DFT results

a-InGaZnO4 (cooling rate 270 K/ps), O atom (bonded to 1 In, 1 Ga and 1 Zn; 3.84 Å from the defect) at an O vacancy holding one H (charge +1; as H on metal; the missing O was bonded to 2 In and 2 Zn; nearest metals In at 1.9 Å, In at 2.4 Å, Zn at 2.8 Å, Zn at 2.8 Å and Zn at 3.0 Å) / DFT (r2SCAN) (remark: such values missed their lab check; a learned potential made the glass) / ¹⁷O quadrupolar coupling constant C_Q 4.47 MHz / asymmetry ηQ of the quadrupole coupling tensor 0.60